DFT results

Σ29 (520)[001] symmetric tilt grain boundary in fluorite CoSi2
functional: r2SCAN
nearest-neighbor Co-Co distance (shortest): 2.30 Å
shortest Co–Si interatomic distance: 2.17 Å
nearest-neighbor Si-Si distance (shortest): 2.33 Å

Co at the Σ27 (115)[1-10] symmetric tilt grain boundary in fcc Cu, substituting for Cu, 3.01 solute atoms per nm²
functional: r2SCAN
remark: may depend on the cell's size; the solute's site lies off the boundary plane
nearest-neighbor Co-Co distance (shortest): 2.53 Å
shortest Co–Cu interatomic distance: 2.53 Å
net atomic charge of the Co solute from Bader analysis: 0.18 e
expansion normal to the boundary relative to the clean boundary: 0.01 Å
Co impurity moment: 1.88 μB

orthorhombic dicobalt silicide
functional: rev-vdW-DF2
remark: a lower electronic state may exist
nearest-neighbor Co-Co distance: 2.475 Å
minimum Co-Si distance: 2.282 Å
nearest-neighbor Si-Si distance: 3.083 Å